DFT results

formula & method & remark & breaking Co-C bond distance at the TS [Å] & magnitude of the TS imaginary frequency with the slab atoms held fixed [cm^-1] & net Bader charge of the adsorbate at the transition state [e] & zero-point energy contribution to the forward activation barrier [eV] \\
\hline
reaction Co(CO)* → Co* + CO* on Al/Co-terminated CoAl(110) & rev-vdW-DF2 & the program warned about an electronic state & 2.19 & 54 & -0.78 & -0.01 \\